formula  space group  system  method  remark  result  measured
ordered HgI$_{1.5}$Cl$_{0.5}$  C2, monoclinic  -  HSE06+D3  -  formation enthalpy -0.44 eV atom⁻¹  -
MoCsAsO$_6$  P4$_3$, tetragonal  -  DFT (r2SCAN)  -  formation enthalpy -1.85 eV atom⁻¹  -
Ir$_2$Bi$_3$I$_3$  R32, rhombohedral  -  rev-vdW-DF2  -  formation enthalpy 0.04 eV atom⁻¹  -
SrAgO2  P4/mmm  -  r2SCAN+rVV10, from the optical spectrum  -  Drude plasma energy ħω_p 4.59 eV  -
Zr$_2$Sc$_3$S$_4$  P$\bar{3}$m1, trigonal  -  DFT (r2SCAN)  -  logarithmic moment ω$_{log}$ of the Eliashberg spectral function at the r2SCAN level 17.6 meV; London magnetic penetration depth of the defect-free crystal from r2SCAN 58 nm; r2SCAN superconducting coherence length in the clean limit 96 nm; r2SCAN superconducting gap anisotropy on the Fermi surface 78 %; λ⟨ω²⟩ (r2SCAN) 295 meV²  -
orthorhombic perovskite RhSmO$_3$  -  -  hybrid DFT (HSE06)  4f levels left out  calculated E$_g$ 2.40 eV  -
V$_2$RaN$_4$  I4/mmm, tetragonal  temperature: 300  DFT (r2SCAN)  -  four-phonon scattering fraction for heat-carrying modes at 300 K from the Boltzmann transport equation with r2SCAN 12 %; cutoff MFP giving half of the total lattice thermal conductivity at 300 K by the BTE with the r2SCAN meta-GGA 5.0 nm  -
Li$_2$Sb  P$\bar{6}$2m, hexagonal  wavelength: 555, thickness: 10  DFT (PBEsol)  -  minimum plasma energy over polarizations 0.84 eV; second-largest principal plasma energy ħω_p as a fraction of the largest 0.10; optical reflectivity at a wavelength of 555 nm 47 %; plasmonic figure of merit −ε′/ε″ at 555 nm 0.00; L* colour parameter 73; colour coordinate a* -2  -
PtMg  P4/mmm, tetragonal  -  DFT (PBEsol)  -  mean atomic volume 15.3 A^3/atom  -
RbYTe2  P63/mmc  -  r2SCAN+rVV10  -  calculated E$_g$ 1.65 eV  -
Fe$_2$CaP$_2$  I4/mmm, tetragonal  -  DFT (r2SCAN)  -  frequency of the highest optical mode at q = 0 neglecting LO–TO splitting 367 cm^-1; frequency of the lowest-lying optical mode 144 cm^-1; root-mean-square vibrational frequency 245 cm^-1  -
MoV$_2$O$_8$  P1, triclinic  -  DFT (r2SCAN)  -  calculated density 3.71 g/cc; cohesion energy 5.73 eV atom⁻¹  -
Heusler Rh2CuSn  Fm-3m  -  isotropic Eliashberg theory in PBEsol  -  isotropic Migdal–Eliashberg critical temperature 0.0 K  -
VAlO$_4$  C2/m, monoclinic  -  r2SCAN, of the electrons alone, at long wavelengths  -  refraction index 2.171; optical birefringence 0.301  -
SnMg$_2$O$_4$  Cmmm, orthorhombic  -  a calculation of effective masses (r2SCAN on HSE06's structure, without spin-orbit coupling)  -  smallest principal effective mass of holes 1.11 mₑ; vertical energy spacing from the valence band edge to the next band below 0.98 eV; smallest vertical gap to the next band up among states near the conduction band edge 3.46 eV; minimum splitting between the top two valence bands near the VBM 0.24 eV  -
double perovskite BiNaCs$_2$Br$_6$  -  -  DD-r2SCANH with spin-orbit coupling  -  calculated E$_g$ 4.26 eV  -
HgBaAsH  R3m, rhombohedral  -  hybrid DFT (HSE06)  -  calculated minimum direct energy gap 1.96 eV; calculated density 4.54 g/cc; energy above the convex hull of competing phases 265 meV/atom  -
AlYbSi  I4$_1$md, tetragonal  -  DFT (r2SCAN)  -  electron-phonon resistivity at 300 K 25.8 μΩ·cm  -
Sc$_3$LiO$_4$  Pm$\bar{3}$m, cubic  -  DFT (r2SCAN)  -  √⟨v_F²⟩ 7.86 10⁵ m/s  -
SrB$_6$  Pm$\bar{3}$m, cubic  -  DFT (r2SCAN)  -  energy width of the hyperbolic regime 0.00 eV; plasmonic figure of merit −ε′/ε″ at 633 nm 0.00  -
ZrSBr  Pmmn, orthorhombic  wavelength: 633, thickness: 10  r2SCAN+rVV10, from the optical spectrum  -  Drude plasma energy ħω_p 3.92 eV  -
Ca$_2$As  I4/mmm, tetragonal  -  DFT (PBE)  -  formation enthalpy -0.95 eV atom⁻¹  -
Nb$_2$SnO$_6$  R3, rhombohedral  -  DFT (r2SCAN)  -  net magnetic moment μ 0.00 Bohr magnetons per atom  -
PdSiSe  Pca2$_1$, orthorhombic  -  r2SCAN+rVV10  -  frequency of the lowest-lying optical mode 113 cm^-1; ω$_{max}$(Γ) with LO–TO splitting 413 cm^-1  -
NbCa$_3$LiN$_4$  P$\bar{1}$, triclinic  gap: HSE06, wavelength: 800, thickness: 500  DFT (r2SCAN)  -  calculated Kane energy E$_P$ of the lowest direct interband transition 0.53 eV  -
ZrHfBCl$_2$  P3m1, trigonal  -  r2SCAN+rVV10  -  net magnetic moment μ 0.00 Bohr magnetons per atom  -
NbHgCsTe$_4$  I$\bar{4}$, tetragonal  -  DFT (r2SCAN)  -  formation enthalpy -0.59 eV atom⁻¹  -
Ce2Ni2Sn  Immm  -  DFT (r2SCAN)  -  calculated density 8.12 g/cc; energy above the convex hull of competing phases 53 meV/atom; cohesion energy 4.60 eV atom⁻¹; DOS(E$_F$) 1.20 per eV per atom  -
TlAcLa$_2$  P4/mmm, tetragonal  -  r2SCAN+rVV10  -  energy above the convex hull of competing phases 46 meV/atom; DOS(E$_F$) 1.05 per eV per atom  -
TmMgZn2  Fm-3m  -  PBEsol, Reuss's bound at 300 K  -  PBEsol Reuss bulk modulus K$_R$ at 300 K 65.4 GPa  -
Te$_2$O$_3$F$_2$  Pmn2$_1$, orthorhombic  -  r2SCAN+D4  without LO-TO splitting  highest Γ-point phonon frequency 792 cm^-1  -
Ta$_2$Se$_3$  P2$_1$/m, monoclinic  -  DFT (r2SCAN)  -  calculated density 9.78 g/cc; energy above the convex hull of competing phases 19 meV/atom; cohesion energy 5.55 eV atom⁻¹; DOS(E$_F$) 0.38 per eV per atom  density 10.04 g/cm³ (Mo2S3 type, X-ray density, X-ray diffraction)